crystal; space group; case; functional; remark; result
ordered TaW0.5Mo0.5C2; Amm2, orthorhombic; -; RPBE; -; electronic DOS in a window of about ±0.2 eV centered on the Fermi energy 0.627 states/eV per atom
CsNiFeAs2; I-4m2; -; PBEsol; -; electronic DOS in a window of about ±0.2 eV centered on the Fermi energy 0.519 states/eV per atom
PtIr3GeSi3; Pm, monoclinic; -; r2SCAN+rVV10; -; electronic DOS in a window of about ±0.2 eV centered on the Fermi energy 0.218 states/eV per atom
delta′-NbN; P63/mmc; -0.8% uniaxial strain along [1-100]; PBEsol; -; "electronic DOS in a window of about ±0.2 eV centered on the Fermi energy 0.296 states/eV per atom; mean carrier speed at the Fermi energy 4.257 10⁵ m/s; E_strained − E_unstrained 0.593 meV per atom; uniaxial stress (tension positive) -2.559 GPa"
Pb2NCl; R-3m, rhombohedral; under 1 GPa; r²SCAN; -; electronic DOS in a window of about ±0.2 eV centered on the Fermi energy 0.092 states/eV per atom
ruthenium cobalt nickel silicide (RuCoNiSi6); P3m1, trigonal; +3% biaxial strain in (0001), no Poisson relaxation; PBE; -; electronic DOS in a window of about ±0.2 eV centered on the Fermi energy 0.387 states/eV per atom
titanium vanadium boride (Ti3VB4); Pm, monoclinic; -; PBE; -; electronic DOS in a window of about ±0.2 eV centered on the Fermi energy 0.491 states/eV per atom
Ti9Nb intermetallic; P-6m2, hexagonal; under 20 GPa; r²SCAN; -; electronic DOS in a window of about ±0.2 eV centered on the Fermi energy 0.962 states/eV per atom
Ga3SbS4; I4/mmm, tetragonal; biaxially strained by -4.5% in the (001) plane; r²SCAN; doubtful; electronic DOS in a window of about ±0.2 eV centered on the Fermi energy 0.305 states/eV per atom
RuSi2; Fm-3m; -; PBE; -; "electronic DOS in a window of about ±0.2 eV centered on the Fermi energy 0.780 states/eV per atom; mean carrier speed at the Fermi energy 5.345 10⁵ m/s"
Ti2PdZn; P4/mmm; -; vdW-DF; -; "electronic DOS in a window of about ±0.2 eV centered on the Fermi energy 1.184 states/eV per atom; mean carrier speed at the Fermi energy 2.520 10⁵ m/s"
alpha-Sn; -; -; PW91; doubtful; electronic DOS in a window of about ±0.2 eV centered on the Fermi energy 0.084 states/eV per atom
MoGeSi; I4mm; -; LDA (VWN); doubtful; electronic DOS in a window of about ±0.2 eV centered on the Fermi energy 0.135 states/eV per atom
ordered Ta0.5Nb0.5Ru3; P4/mmm, tetragonal; +1.5% biaxial strain in (100), no Poisson relaxation; PBEsol; -; "electronic DOS in a window of about ±0.2 eV centered on the Fermi energy 1.191 states/eV per atom; E_strained − E_unstrained 12.20 meV per atom; mean biaxial stress (tension positive) 9.103 GPa"
Ag2CuSn intermetallic; Pmn2_1, orthorhombic; -; PBEsol; -; electronic DOS in a window of about ±0.2 eV centered on the Fermi energy 0.256 states/eV per atom
Mo2Ru2CN3; P3m1; -; LDA; -; electronic DOS in a window of about ±0.2 eV centered on the Fermi energy 0.829 states/eV per atom
NbPtSe4; P2/m; -; LDA; -; electronic DOS in a window of about ±0.2 eV centered on the Fermi energy 0.616 states/eV per atom
MnHI; P6_3/mmc, hexagonal; -; PBEsol; doubtful; "electronic DOS in a window of about ±0.2 eV centered on the Fermi energy 0.229 states/eV per atom; DOS spin polarization near E_F -42.57 %"
titanium platinum sulfide (TiPt2S6); P-3m1, trigonal; -; PBE; -; electronic DOS in a window of about ±0.2 eV centered on the Fermi energy 0.171 states/eV per atom
Hf2Zr2NbC3N2; Imm2, orthorhombic; biaxially strained by -1.5% in the (100) plane; r²SCAN; -; "electronic DOS in a window of about ±0.2 eV centered on the Fermi energy 0.246 states/eV per atom; E_strained − E_unstrained 10.28 meV per atom; mean biaxial stress (tension positive) -9.223 GPa"
blue gold (AuIn2); -; -; rSCAN; -; electronic DOS in a window of about ±0.2 eV centered on the Fermi energy 0.337 states/eV per atom
WMoIrPt intermetallic; Pmm2, orthorhombic; under uniaxial strain of -1% in the [001] direction; r²SCAN; -; "electronic DOS in a window of about ±0.2 eV centered on the Fermi energy 0.471 states/eV per atom; mean carrier speed at the Fermi energy 5.694 10⁵ m/s; E_strained − E_unstrained 2.265 meV per atom; uniaxial stress (tension positive) -5.132 GPa"
Mn3Ir intermetallic; P6_3/mmc, hexagonal; +2.4% biaxial strain in (10-10), no Poisson relaxation; PBE; -; "electronic DOS in a window of about ±0.2 eV centered on the Fermi energy 1.168 states/eV per atom; E_strained − E_unstrained 28.01 meV per atom; mean biaxial stress (tension positive) 14.95 GPa"
bismuth niobium telluride (BiNbTe4); P-6m2, hexagonal; -; PBE+D3(BJ); -; electronic DOS in a window of about ±0.2 eV centered on the Fermi energy 0.862 states/eV per atom
Ti; Fm-3m; +3% biaxial strain in the (110) plane; optB88-vdW; -; "electronic DOS in a window of about ±0.2 eV centered on the Fermi energy 1.780 states/eV per atom; mean carrier speed at the Fermi energy 3.313 10⁵ m/s; mean biaxial stress (tension positive) 4.834 GPa"
ordered Zr1.5Ti1.5C2; P3m1, trigonal; -; PBE; doubtful; electronic DOS in a window of about ±0.2 eV centered on the Fermi energy 0.254 states/eV per atom
PbSnO2S; P4/mmm, tetragonal; constrained to the BaSnO2S lattice; r²SCAN; doubtful; electronic DOS in a window of about ±0.2 eV centered on the Fermi energy 0.055 states/eV per atom
Hf3Ni intermetallic; P6_3/mmc, hexagonal; under 5 GPa; PW91; -; electronic DOS in a window of about ±0.2 eV centered on the Fermi energy 1.059 states/eV per atom
TiWNS; P-6m2, hexagonal; -; LDA; -; electronic DOS in a window of about ±0.2 eV centered on the Fermi energy 0.566 states/eV per atom
vanadium tin sulfide (VSnS4); C2/m, monoclinic; under uniaxial strain of +0.8% in the [001] direction; PBE+D3(BJ); -; "electronic DOS in a window of about ±0.2 eV centered on the Fermi energy 0.443 states/eV per atom; DOS spin polarization near E_F 54.80 %; maximum local spin moment 0.752 μB; E_strained − E_unstrained 0.408 meV per atom; uniaxial stress (tension positive) 0.945 GPa"
Mn2FeNi intermetallic; P4/mmm, tetragonal; under uniaxial strain of -0.75% in the [110] direction; PBE; -; "electronic DOS in a window of about ±0.2 eV centered on the Fermi energy 0.924 states/eV per atom; DOS spin polarization near E_F 35.67 %; maximum local spin moment 3.505 μB; E_strained − E_unstrained 0.518 meV per atom; uniaxial stress (tension positive) -1.788 GPa"
manganese iron gallium germanide (Mn3Fe3GaGe); P4mm, tetragonal; -; LDA; -; "electronic DOS in a window of about ±0.2 eV centered on the Fermi energy 0.928 states/eV per atom; DOS spin polarization near E_F 12.31 %; maximum local spin moment 2.263 μB"